Compound; Symmetry; Functional; Integrated infrared intensity per unit volume over the 770–1250 cm⁻¹ region [km/mol per Å³]
MoSb2O6; P-1, triclinic; r2SCAN+rVV10; 0.31